formula	space group	method	result
triclinic KTaSiS5	P1, no. 1	r²SCAN+rVV10	lowest optical phonon frequency ω_opt(Γ) 28 cm⁻¹; highest phonon frequency at Γ with the non-analytical term correction 583 cm⁻¹
CsGaGe2O6	C2221	r2SCAN	ΔHf -1.93 eV/atom
orthorhombic CsMgTaO4	Pna21, no. 33	r2SCAN	cell volume per atom 20.3 Å^3/atom
rhombohedral SrPtGa4Si2	R-3m, no. 166	r²SCAN+rVV10, from the Fermi surface	⟨ωp⟩ 3.94 eV